Pd₂V₃TeS₆ (space group #189); DFT-r2SCAN; Te 5p orbital occupancy per atom 3.9; occupied Te 5p band center relative to the Fermi level -3.62 eV; S 3p orbital occupancy per atom 4.4; occupied S 3p band center relative to the Fermi level -4.34 eV